1. Y2MnFe2 (Pmmn): DFT-r2SCAN magnetic moment 0.00 μB/atom
2. Ag2OsCl4F2 (C2/m, no. 12): r2SCAN+rVV10 magnetic moment 0.00 μB/atom
3. Na3PaPu3Te8 (R-3m, no. 166): r2SCAN+rVV10 magnetic moment 0.00 μB/atom
4. PdPt2Cu (Imma): DFT-r2SCAN magnetic moment 0.00 μB/atom
5. RbNb3VCl11 (Pnma): r2SCAN+U magnetic moment 0.00 μB/atom
6. Ce2H2BrCl3 (P3m1, no. 156): r2SCAN+rVV10 magnetic moment 0.25 μB/atom
7. NaPuH2Br8 (P-1, no. 2): r2SCAN+rVV10 magnetic moment 0.00 μB/atom
8. Gd2ThMg (P4/mmm, no. 123): DFT-r2SCAN magnetic moment 0.00 μB/atom
9. La2Y3Sn2 (C2/m): DFT-r2SCAN magnetic moment 0.00 μB/atom
10. Yb4O4Se3 (C2/m): DFT-r2SCAN magnetic moment 0.31 μB/atom
11. La11Co4In9 (P2/m, no. 10): DFT-r2SCAN magnetic moment 0.05 μB/atom
12. Fe4IrAl5 (Pmmm, no. 47): DFT-r2SCAN magnetic moment 0.00 μB/atom
13. Nb3V(PO4)6 (P1, no. 1): r2SCAN+U magnetic moment 0.06 μB/atom
14. MnPd6Ga2 (C2/m, no. 12): DFT-r2SCAN magnetic moment 0.00 μB/atom
15. EuReH9 (P63/mmc, no. 194): DFT-r2SCAN magnetic moment 0.64 μB/atom
16. Ce3YN4 (Cmmm, no. 65): DFT-r2SCAN magnetic moment 0.25 μB/atom
17. Ba3LaIr2O9 (P63/mmc, no. 194): DFT-r2SCAN magnetic moment 0.07 μB/atom
18. Ra2YbBiO6 (Fm-3m, no. 225): DFT-r2SCAN magnetic moment 0.00 μB/atom
19. Y4GaBi (C2/c, no. 15): DFT-r2SCAN magnetic moment 0.45 μB/atom
20. NaCrVO5 (C2/c, no. 15): r2SCAN+U magnetic moment 0.00 μB/atom
21. Nb2MoTe4Se2 (R3m, no. 160): r2SCAN+rVV10 magnetic moment 0.00 μB/atom
22. Ni5Pt7 (Pm, no. 6): DFT-r2SCAN magnetic moment 0.56 μB/atom
23. CaNiTi(PO4)3 (R3c): r2SCAN+U magnetic moment 0.06 μB/atom
24. MoNi9In2 (P4/mmm, no. 123): DFT-r2SCAN magnetic moment 0.00 μB/atom